{"compound": "Cs6BiSbTe6", "space_group": "R3m, no. 160", "method": "B3LYP", "remark": "doubtful: it includes the strain energy of another functional's geometry", "formation energy referenced to the R3m phases of Cs3SbTe3 and Cs3BiTe3 [meV/atom]": 0.246}